First-principles data

formula & system & functional & remark & principal ²⁹Si hyperfine value (smallest in size) [MHz] & principal ²⁹Si hyperfine value (middle in size) [MHz] & principal ²⁹Si hyperfine value (largest in size) [MHz] \\
\hline
Si & magnesium interstitial, charge +1, spin 1/2, about Td symmetry, nucleus: Si with 4 Si at 2.36 to 2.43 Å and 1 Mg at 2.78 Å, 2.78 Å from the atom with the most spin, mean of 6 alike & DFT-HSE06 & probably depends on the cell's size; sensitive to the k-mesh; rough, as it's sensitive to the k-mesh; the isotropic part lacks core polarization & -14.2 & -14.8 & -15.2 \\
4H-SiC & boron at the silicon position paired with chlorine at the carbon position, 4H polytype, charge +1, spin 1/2, on the hexagonal site of C and the quasi-cubic site of Si, about C1 symmetry, nucleus: Si with 4 C at 1.87 to 1.90 Å, 3.14 Å from the atom with the most spin & DFT-HSE06 & rough, as it's sensitive to the k-mesh; the isotropic part lacks core polarization & -22.3 & -22.5 & -26.0 \\